Calculated properties

crystal, space group, case, functional, remark, result
BaZnAl3, I4mm, "neutral Vac(Zn), 45-atom cell, from the pure elements", PET-MAD-S 1.6 (machine-learned potential), -, formation energy 1.42 eV
In4Ga2PAs5, Pmm2, "Ge(As) (site 3 of 5), 1 in 10", PET-MAD-S 1.6+D3(BJ) (machine-learned potential), -, substitution energy E_sub 1.39 eV
Si2Te, -, "neutral Vac(Si) (next to 4 Si) in a sheet, 24-atom cell, Si-rich", PBEsol, -, formation energy 1.92 eV
AgCuHgGeS4, I-4, "Pt substituting for Cu, 1 in 4", BLYP, doubtful: it includes the strain energy of another functional's geometry, substitution energy E_sub 1.44 eV
BaMnCO3F2, P63/m, "N(O), 1 in 18", PBEsol, -, substitution energy E_sub 2.70 eV
L10 NbIr, -, "Na(Ir), 1 in 16", r2SCAN, -, substitution energy E_sub 3.38 eV
GeSb2S4, R3m, "neutral Vac(S) (site 1 of 4), 28-atom cell", PBEsol0, "doubtful: the cell, or its vacuum, may be too small for this result", calculated width of the largest electronic gap close to E_F 0.932 eV; calculated energy gap between occupied and unoccupied states 0.932 eV
Hf2ZrC2, R-3m, "Nb(Zr), 1 in 7", r²SCAN+SOC, doubtful: it includes the strain energy of another functional's geometry, substitution energy E_sub 0.44 eV